First-principles data

| crystal | symmetry | case | method | remark | result |
|---|---|---|---|---|---|
| NaGeH(OH) | R-3m | - | HSE | - | calculated band gap 2.0 eV |
| cubic perovskite CsCaF3 | Pm-3m | gap: G0W0, wavelength: 157, thickness: 500 | r2SCAN with independent particles and G0W0's gap, at 157 nm | - | refractive index at 157 nm, if that lies below the direct gap 1.56; birefringence at 157 nm, if that lies below the direct gap 0.000 |
| Mg2PtCu | Fm-3m | wavelength: 532, thickness: 10 | PBEsol, for the best-conducting or the mean polarisation | - | energy of the lowest plasmon for the best-conducting or the mean polarisation 14.28 eV |
| SrAl2C2 | P-3m1 | - | r2SCAN+rVV10 | - | hole mass in the heaviest direction 1.42 mₑ; holes' distance to the next band at their edge 0.00 eV; electrons' least distance to the next band, among the states near their edge 3.06 eV; holes' least distance to the next band, among the states near their edge 0.00 eV; limited density-of-states mass of the electrons 1.06 mₑ |
| Sn2SeBr2 | P21/m | - | r2SCAN+rVV10 | - | lowest optical vibration at Γ 31 cm⁻¹; highest vibration at Γ, with the longitudinal shift 187 cm⁻¹; mean frequency of the polar vibrations 56 cm⁻¹ |
| Yb3InN | Pm-3m | - | r²SCAN | the magnetic order is undecided | largest atomic moment 0.42 μB; magnetisation 0.00 T; size of the spin polarisation at Fermi level 0.0 %; lead of parallel spins over the best other order -3 meV per magnetic atom |
| RbKSn4 | Cm | compare: mixture | DFT-LDA | - | volume in LDA 31.89 Å³ per atom; formation energy in LDA -0.246 eV per atom |
| Hf2Ga | I4/mcm | - | phonons alone in PBEsol, at 300 K | - | mean free path of electrons at 300 K 3.7 nm |